We ran r²SCAN ΔSCF on r²SCAN+rVV10 geometries on a surface Ga atom (bonded to 3 O, and to Cl of the adsorbate; 0.1 Å above the adsorbate-free surface's top heavy atom; one of 2 alike) beside the adsorbed product of the step HfCl4 → HfCl3* + Cl* on bare β-Ga2O3(010) (coverage 0.73 per nm²) (remark: its lab check passed, but had no case like this; the surface is metastable, as it has a lower form; the product may have lower forms) and found that its Ga 2p3/2 chemical shift referenced to the substrate's own Ga 2p3/2 line is 0.17 eV, its initial-state Ga 2p3/2 chemical shift referenced to the substrate signal is 0.26 eV and its relaxation contribution to the Ga 2p3/2 chemical shift with respect to the substrate peak is -0.09 eV.
When a surface Ga atom (bonded to 3 O; 2.5 Å below the adsorbate-free surface's top heavy atom) beside reacted Si2H6 (split into H3OSi (with O from the slab, with no bond to the surface) and SiH3 (on O)) on clean amorphous InGaZnO4 (areal coverage of 0.86 per square nanometer) is calculated with r²SCAN ΔSCF on r²SCAN+rVV10 geometries (remark: its lab check passed, but had no case like this; one small patch, and a learned potential made the glass; other products may be lower), the Ga 2p3/2 chemical shift referenced to the substrate's own Ga 2p3/2 line is -0.13 eV, the initial-state Ga 2p3/2 chemical shift referenced to the substrate signal is 0.29 eV and the relaxation contribution to the Ga 2p3/2 chemical shift with respect to the substrate peak is -0.42 eV.
When a surface Ga atom (bonded to 3 N, and to Cl of the adsorbate; 0.1 Å below the adsorbate-free surface's top heavy atom) beside reacted SiH2Cl2 (split into ClH2Si (on Ga and N) and Cl (on Ga)) on bare GaN (10-10) substrate (areal coverage of 1.01 per square nanometer) is calculated with r²SCAN ΔSCF on r²SCAN+rVV10 geometries (remark: its lab check passed, but had no case like this; other products may be lower), the Ga 2p3/2 chemical shift referenced to the substrate's own Ga 2p3/2 line is 0.44 eV, the initial-state Ga 2p3/2 chemical shift referenced to the substrate signal is 0.34 eV and the relaxation contribution to the Ga 2p3/2 chemical shift with respect to the substrate peak is 0.10 eV.